compound & symmetry & case & method & remark & result \\
\hline
monoclinic CoCuInSb & P2/m & under uniaxial strain of +1.6% in the [010] direction & WC & - & near-Fermi-level density of states (DOS, window half-width ≈ 0.2 eV) 0.531 states/eV per atom \\
B2 PdAl & Pm$\bar{3}$m & - & HISS & - & near-Fermi-level density of states (DOS, window half-width ≈ 0.2 eV) 0.244 states/eV per atom; Fermi-surface average of v$_F$ 13.45 10⁵ m/s \\
tetragonal NbW$_4$Mo$_5$ & P4/mmm & - & GAM & doubtful & near-Fermi-level density of states (DOS, window half-width ≈ 0.2 eV) 0.548 states/eV per atom \\
tetragonal Pt$_2$PdSi$_2$ & P4/mbm & - & PBEsol & - & near-Fermi-level density of states (DOS, window half-width ≈ 0.2 eV) 0.138 states/eV per atom \\